Computed values

Pb4S3O in Pm was studied in LDA (remark: doubtful: it includes the strain energy of another functional's geometry), where its mixing energy relative to PbO and PbS in the Pbcm structure equals 112.9 meV per atom.
Within PBE+rVV10L, a two-dimensional crystal of alpha-tin(II) oxide in P4/nmm (4 layers) is found to have a calculated direct band gap of 1.723 eV. Experimentally, bulk SnO (P4/nmm) has a smallest direct gap of 2.27 eV.